According to r2SCAN, W3Mo3Al2 (Pmm2) has a lattice parameter along the a axis of 4.924 Å, a unit-cell edge length b of 4.991 Å, a unit-cell parameter c of 4.960 Å, a D_calc of 12.17 g/cm³ and a mean nearest-neighbour distance of 2.547 Å. At the PET-MAD-S 1.6 (machine-learned potential) level, monoclinic Ta2VCN2 (Cm, #8) shows a B_0 of 271 GPa. According to r²SCAN+rVV10, trigonal Zr3S4Te2 (P-3m1, #164) (biaxial ε_∥ = -0.5%, (0001) plane) has a near-Fermi-level density of states (DOS, window half-width ≈ 0.2 eV) of 0.220 states/eV per atom, a strain-induced change in total energy of 0.537 meV atom⁻¹ and a half-trace of the in-plane stress tensor (compression negative) of -0.702 GPa. According to revTPSS, orthorhombic Zr2Fe2Al (Immm, #71) (uniaxial strain ∥ [100]: +3%) has a near-Fermi-level density of states (DOS, window half-width ≈ 0.2 eV) of 0.722 states/eV per atom. According to LDA, cubic Ba2AuBi (Fm-3m, #225) has a ΔE_f of -0.88 eV atom⁻¹. According to PET-OMAD-S (machine-learned potential), monoclinic AlIn2Te2S2 (Cm, #8) has an average volume per atom of 24.7 Å³/atom. According to PBEsol, tetragonal Zn4RhCu (I4/mmm, #139) (remark: without LO-TO splitting) has a highest optical phonon frequency at Γ of 294 cm-1. At the r²SCAN+D3(BJ)-ATM level, orthorhombic NbWSbP (Imm2, #44) shows a near-Fermi-level density of states (DOS, window half-width ≈ 0.2 eV) of 0.400 states/eV per atom and an average band velocity magnitude at E_F of 4.908 10⁵ m/s. According to PBEsol, cubic Hf3InB (Pm-3m, #221) has a free-carrier plasma energy averaged over all directions of 3.580 eV, a product of resistivity and electron mean free path, averaged over directions of 16.71 10⁻¹⁶ Ω m², a ν_H of 0.219, a polycrystalline P-wave velocity of 4.691 km s⁻¹, a transverse acoustic velocity v_T in polycrystalline form of 2.815 km s⁻¹ and a Debye temperature from elastic constants of 348.1 K. According to optB88-vdW, tetragonal Ni5Au (P4/mmm, #123) has a ΔE_f of 0.08 eV atom⁻¹. According to LDA, PbGe3 (R-3m) has a ΔE_f of 0.14 eV atom⁻¹. According to N12, cubic Cs2NaLuI6 (Fm-3m, #225) has a ΔE_f of -1.37 eV atom⁻¹. At the LDA level, triclinic BeAg2GeTe3Se (P1, #1) (biaxial ε_∥ = +3%, (001) plane) shows a strain-induced change in total energy of 8.120 meV atom⁻¹ and a half-trace of the in-plane stress tensor (compression negative) of 1.699 GPa. According to PBEsol, cubic VCo (Pm-3m, #221) has an average volume per atom of 11.6 Å³/atom. According to PET-MAD-S 1.6 (machine-learned potential), AlNb2W3 (P4/mmm) has an elastic stiffness coefficient c44 of 69.65 GPa, a ν_H of 0.324, a polycrystalline P-wave velocity of 4.715 km s⁻¹, a transverse acoustic velocity v_T in polycrystalline form of 2.405 km s⁻¹ and a Debye temperature from elastic constants of 315.8 K. According to WC, trigonal TiNbAlC (P-3m1, #164) has a near-Fermi-level density of states (DOS, window half-width ≈ 0.2 eV) of 0.306 states/eV per atom.